r2SCAN run on beta-Si3N4, Pt_i, uncharged finished: Pt–N distance to the 3 nearest N neighbors = 2.38 Å, longitudinal force constant Φ_L(Pt–N) for the 3 N atoms nearest to Pt = 1.6 eV/Å²